Computed values

Calculations on orthorhombic K2PbI4 (potassium lead iodide) (Cmmm) with r2SCAN+rVV10 shifted to the HSE06 gap yield a n∞ of 1.96, a high-frequency dielectric constant of 3.83, a 589 nm refractive index of 2.05, a long-wavelength refractive-index anisotropy of 0.051, a birefringence (λ = 589 nm) of 0.068 and an Abbe number of 14.
Calculations on monoclinic C6H11NO (C2/c) with r2SCAN+rVV10 shifted to the HSE06 gap yield a n∞ of 1.59, a high-frequency dielectric constant of 2.53, a 589 nm refractive index of 1.61, a long-wavelength refractive-index anisotropy of 0.084, a birefringence (λ = 589 nm) of 0.090 and an Abbe number of 57.
In the lab, Cs2Zn(SO4)2·6H2O (P21/c) shows a refractive index of 1.5093 (at 589 nm, greatest principal value, 298 K) and a size of the birefringence of 0.0071 (monoclinic Tutton's salt, single crystal, at 589 nm). With r2SCAN shifted to the HSE06 gap, we obtain for Cs2Zn(SO4)2·6H2O (P21/c) a n∞ of 1.52, a high-frequency dielectric constant of 2.32, a 589 nm refractive index of 1.53, a long-wavelength refractive-index anisotropy of 0.010, a birefringence (λ = 589 nm) of 0.010 and an Abbe number of 80.
Calculations on monoclinic Er5(BO3)2F9 (C2/c) with r2SCAN shifted to the HSE06 gap yield a n∞ of 1.67, a high-frequency dielectric constant of 2.79, a 589 nm refractive index of 1.68, a long-wavelength refractive-index anisotropy of 0.028, a birefringence (λ = 589 nm) of 0.029 and an Abbe number of 84.
Calculations on Sr2OTe (Cmcm) with r2SCAN+rVV10 shifted to the HSE06 gap yield a n∞ of 2.16, a high-frequency dielectric constant of 4.68, a 589 nm refractive index of 2.29, a long-wavelength refractive-index anisotropy of 0.034, a birefringence (λ = 589 nm) of 0.051 and a photon energy at which the direct absorption coefficient reaches 1 μm⁻¹ of 2.91 eV.
Calculations on TlPbPmBr6 (P-31c) with r2SCAN+rVV10 shifted to the HSE06 gap yield a n∞ of 2.00, a high-frequency dielectric constant of 4.01, a 589 nm refractive index of 2.08, a long-wavelength refractive-index anisotropy of 0.045, a birefringence (λ = 589 nm) of 0.052 and an Abbe number of 18.
Calculations on monoclinic C14H18MgO (C2/c) with r2SCAN+rVV10 shifted to the HSE06 gap yield a n∞ of 1.72, a high-frequency dielectric constant of 2.96, a 589 nm refractive index of 1.75, a long-wavelength refractive-index anisotropy of 0.130, a birefringence (λ = 589 nm) of 0.142 and an Abbe number of 36.
With r2SCAN shifted to the HSE06 gap, we obtain for monoclinic BaEu2Si3O10 (P21/m) a n∞ of 1.72, a high-frequency dielectric constant of 2.96, a 589 nm refractive index of 1.75, a long-wavelength refractive-index anisotropy of 0.073, a birefringence (λ = 589 nm) of 0.090 and an Abbe number of 27.
Calculations on orthorhombic LuCmSe3 (Cmcm) with r2SCAN+rVV10 shifted to the HSE06 gap yield a n∞ of 2.82, a high-frequency dielectric constant of 7.94, a 589 nm refractive index of 3.28, a long-wavelength refractive-index anisotropy of 0.104, a birefringence (λ = 589 nm) of 0.421 and a photon energy at which the direct absorption coefficient reaches 1 μm⁻¹ of 2.10 eV.
Calculations on Cs2CdV2O6Cl2 (Cm) with r2SCAN shifted to the HSE06 gap yield a n∞ of 1.84, a high-frequency dielectric constant of 3.37, a 589 nm refractive index of 1.88, a long-wavelength refractive-index anisotropy of 0.082, a birefringence (λ = 589 nm) of 0.084 and an Abbe number of 26.
With r2SCAN+rVV10 shifted to the HSE06 gap, we obtain for Al2SnOCl6 (P21/c) a n∞ of 1.78, a high-frequency dielectric constant of 3.16, a 589 nm refractive index of 1.82, a long-wavelength refractive-index anisotropy of 0.034, a birefringence (λ = 589 nm) of 0.039 and an Abbe number of 28.
Calculations on C9H9BrO (P21/c) with r2SCAN+rVV10 shifted to the HSE06 gap yield a n∞ of 1.76, a high-frequency dielectric constant of 3.11, a 589 nm refractive index of 1.80, a long-wavelength refractive-index anisotropy of 0.089, a birefringence (λ = 589 nm) of 0.099 and an Abbe number of 29.
With r2SCAN shifted to the HSE06 gap, we obtain for monoclinic Ba2Ag(PO4)2 (C2/m) a n∞ of 1.82, a high-frequency dielectric constant of 3.30, a 589 nm refractive index of 2.22, a long-wavelength refractive-index anisotropy of 0.357, a birefringence (λ = 589 nm) of 1.224 and a photon energy at which the direct absorption coefficient reaches 1 μm⁻¹ of 2.29 eV.
Calculations on orthorhombic ordered Ba0.5Sr0.5Y2CuO5 (Pmc21) with r2SCAN shifted to the HSE06 gap yield a n∞ of 1.97, a high-frequency dielectric constant of 3.89, a 589 nm refractive index of 2.02, a long-wavelength refractive-index anisotropy of 0.077, a birefringence (λ = 589 nm) of 0.098 and an Abbe number of 29.
With r2SCAN+rVV10 shifted to the HSE06 gap, we obtain for trigonal Ca2SnTe3 (calcium tin telluride) (P-3m1) a n∞ of 3.06, a high-frequency dielectric constant of 9.35, a 589 nm refractive index of 3.79, a long-wavelength refractive-index anisotropy of 0.055, a birefringence (λ = 589 nm) of 0.360 and a photon energy at which the direct absorption coefficient reaches 1 μm⁻¹ of 2.06 eV.
Calculations on tetragonal CsBi4F13 (cesium bismuth fluoride) (I-4) with r2SCAN shifted to the HSE06 gap with spin–orbit coupling yield a n∞ of 1.76, a high-frequency dielectric constant of 3.10, a 589 nm refractive index of 1.79, a long-wavelength refractive-index anisotropy of 0.003, a birefringence (λ = 589 nm) of 0.002 and an Abbe number of 38.
With r2SCAN shifted to the HSE06 gap, we obtain for orthorhombic BaAg2Pa2O7 (barium silver protactinium oxide) (Immm) a n∞ of 2.08, a high-frequency dielectric constant of 4.32, a 589 nm refractive index of 2.15, a long-wavelength refractive-index anisotropy of 0.069, a birefringence (λ = 589 nm) of 0.078 and an Abbe number of 20.
Calculations on orthorhombic Na2PO2N (Cmc21) with r2SCAN shifted to the HSE06 gap yield a n∞ of 1.60, a high-frequency dielectric constant of 2.57, a 589 nm refractive index of 1.62, a long-wavelength refractive-index anisotropy of 0.044, a birefringence (λ = 589 nm) of 0.048 and an Abbe number of 59.
With r2SCAN shifted to the HSE06 gap, we obtain for Li2CaHgCl6 (R3) a n∞ of 1.81, a high-frequency dielectric constant of 3.26, a 589 nm refractive index of 1.84, a long-wavelength refractive-index anisotropy of 0.025, a birefringence (λ = 589 nm) of 0.028 and an Abbe number of 28.
Calculations on ilmenite-type TiSnO3 (R-3) with r2SCAN+rVV10 shifted to the HSE06 gap yield a n∞ of 2.33, a high-frequency dielectric constant of 5.44, a 589 nm refractive index of 2.52, a long-wavelength refractive-index anisotropy of 0.141, a birefringence (λ = 589 nm) of 0.198 and a photon energy at which the direct absorption coefficient reaches 1 μm⁻¹ of 2.37 eV.
Calculations on hexagonal sodium arsenide (Na3As) (P63/mmc) with r2SCAN shifted to the HSE06 gap yield a n∞ of 2.73, a high-frequency dielectric constant of 7.45, a 589 nm refractive index of 3.08, a long-wavelength refractive-index anisotropy of 0.028, a birefringence (λ = 589 nm) of 0.183 and a photon energy at which the direct absorption coefficient reaches 1 μm⁻¹ of 0.82 eV.
With r2SCAN shifted to the HSE06 gap, we obtain for monoclinic ordered Sr0.5Ca0.5NpO4 (P2/c) a n∞ of 2.22, a high-frequency dielectric constant of 4.91, a 589 nm refractive index of 2.32, a long-wavelength refractive-index anisotropy of 0.171, a birefringence (λ = 589 nm) of 0.204 and an Abbe number of 14.
Calculations on CsB7O10(OH)2 (C2/c) with r2SCAN shifted to the HSE06 gap yield a n∞ of 1.53, a high-frequency dielectric constant of 2.34, a 589 nm refractive index of 1.54, a long-wavelength refractive-index anisotropy of 0.064, a birefringence (λ = 589 nm) of 0.066 and an Abbe number of 79.
Calculations on tetragonal NaMgBi intermetallic (P4/nmm) with r2SCAN+rVV10 shifted to the HSE06 gap yield a n∞ of 3.28, a high-frequency dielectric constant of 10.8, a 589 nm refractive index of 3.98, a long-wavelength refractive-index anisotropy of 0.143, a birefringence (λ = 589 nm) of 0.180 and a photon energy at which the direct absorption coefficient reaches 1 μm⁻¹ of 0.89 eV.